DFT results

PET-MAD-S 1.6 (machine-learned potential) gives Mo3V2Zr (Cmmm, #65) a formation enthalpy of 0.01 eV atom⁻¹. SevenNet-l3i5 (machine-learned potential) gives Al2MoRu3 (P4/mmm, #123) a lowest optical-branch frequency at the BZ center (negative for an imaginary mode) of 52.47 1/cm.